Simulation summary

According to DFT-r2SCAN, Au$_{5}$La$_{4}$Sr (P4/mmm, no. 123) has a states at the Fermi level per eV per atom of its element (Sr 4d) of 0.57, a states at the Fermi level per eV per atom of its element (La 5d) of 0.93, a states at the Fermi level per eV per atom of its element (La 4f) of 0.13 and a states at the Fermi level per eV per atom of its element (Au 5d) of 0.091.

According to DFT-r2SCAN, SnZn$_{5}$Nd$_{2}$ (Cmcm, no. 63) has a states at the Fermi level per eV per atom of its element (Nd 5d) of 0.89, a states at the Fermi level per eV per atom of its element (Zn 3d) of 0.008, a states at the Fermi level per eV per atom of its element (Sn 5s) of 0.008 and a states at the Fermi level per eV per atom of its element (Sn 5p) of 0.20.

At the DFT-r2SCAN level, AlGa$_{2}$Co (Cmcm, no. 63) shows a states at the Fermi level per eV per atom of its element (Co 3d) of 0.42, a states at the Fermi level per eV per atom of its element (Ga 4s) of 0.035, a states at the Fermi level per eV per atom of its element (Ga 4p) of 0.15 and a states at the Fermi level per eV per atom of its element (Al 3p) of 0.088.

According to DFT-r2SCAN, Ag$_{2}$LaSi$_{2}$ (I4/mmm, no. 139) has a states at the Fermi level per eV per atom of its element (La 5d) of 0.39, a states at the Fermi level per eV per atom of its element (La 4f) of 0.076, a states at the Fermi level per eV per atom of its element (Ag 4d) of 0.053 and a states at the Fermi level per eV per atom of its element (Si 3p) of 0.26.